Task: estimate the DFT (r2SCAN) result for an O atom (bonded to 2 In, 1 Ga and 1 Zn; 2.77 Å from the defect) at an O vacancy (charge 0; the missing O was bonded to 2 In and 1 Zn; nearest metals Zn at 1.7 Å, In at 1.8 Å, In at 2.3 Å, Ga at 3.2 Å and Ga at 3.2 Å) in amorphous InGaZnO4 (cooled at 270 K/ps) (remark: such values missed their lab check; a learned potential made the glass).
Answer: oxygen-17 quadrupolar coupling C_Q -2.85 MHz and electric-field-gradient (EFG) asymmetry η 0.46

Q: What does transition-state theory on HSE06-D3(BJ)//r2SCAN+rVV10 give for the reaction O-H* + Hf(OiPr)4 → O-Hf(OiPr)3* + iPrOH (Hf(OiPr)4 = tetraisopropoxohafnium) at a full inhibitor layer of acetic acid (bound by AcOH + OH* → C2H3O2* + H2O; 3.4 per nm²) on a-SiO2 (4.1 OH/nm²) (supercell area 1.45 nm², p_gas = 10 Pa) (remark: not checked against measurements; from a constrained structure, not a true saddle; one patch of a glass that a learned potential made; the separated products may be too high; the slab has a lower form; the true top may be higher; with estimated vibrations)?
A: The log10 of the net rate per site in s⁻¹ at 150 °C, ignoring competing reactions is 1.6, the log10 of the net rate per site in s⁻¹ at 250 °C, ignoring competing reactions is 0.3 and the log10 of the net rate per site in s⁻¹ at 350 °C, ignoring competing reactions is -0.6.